Calculations on Pt2Ni2SiGe3 (space group Pm) (+2% biaxial strain in the (001) plane, other dimensions held) with MACE-MPA-0 (machine-learned potential) yield a strain energy E<sub>s</sub> of 11.43 meV/atom and a mean in-plane stress (negative in compression) of 5.812 GPa.

With Tersoff (force field), we obtain for silicon(IV) oxide (SiO<sub>2</sub>) (space group Ima2) (-2.4% isotropic strain within the (001) plane) a strain energy E<sub>s</sub> of 8.583 meV/atom and a mean in-plane stress (negative in compression) of -3.053 GPa.

With DFT-PBE, we obtain for AlIrRuTi (space group P4mm) (uniaxial strain ∥ [110]: -1%) a strain energy E<sub>s</sub> of 1.357 meV/atom and an axial stress under uniaxial loading (tensile positive) of -3.108 GPa.

With DFT-PBEsol, we obtain for B2 LuIr (space group Pm-3m) (-0.5% biaxial strain in the (001) plane) a strain energy E<sub>s</sub> of 0.841 meV/atom and a mean in-plane stress (negative in compression) of -1.212 GPa.

Calculations on Mn<sub>3</sub>ZnMgLiO<sub>8</sub> (space group R3m) (-1.5% isotropic strain within the (0001) plane) with SevenNet-l3i5 (machine-learned potential) yield a strain energy E<sub>s</sub> of 3.826 meV/atom and a mean in-plane stress (negative in compression) of -3.850 GPa.

With PET-OMat-S (machine-learned potential), we obtain for NiPtFe<sub>2</sub> (space group P2/m) (+1.5% isotropic strain within the (001) plane) a strain energy E<sub>s</sub> of 6.047 meV/atom and a mean in-plane stress (negative in compression) of 4.889 GPa.

Calculations on GeSc2Se2Te2 (space group I-4m2) (+0.8% biaxial strain in the (001) plane) with DFT-PBE yield a strain energy E<sub>s</sub> of 1.212 meV/atom and a mean in-plane stress (negative in compression) of 1.090 GPa.

With GFN1-xTB (tight binding), we obtain for AlGaAs<sub>2</sub> (space group P3m1) (+1.5% isotropic strain within the (0001) plane) a strain energy E<sub>s</sub> of 4.138 meV/atom and a mean in-plane stress (negative in compression) of 1.874 GPa.